First-principles data

Q: What does r2SCAN+rVV10 give for MAX-phase Ti2AlN(10-10)/cubic CdSe(110) (remark: this method failed a lab check: work of separation)?
A: The interfacial work of separation is 0.97 J/m².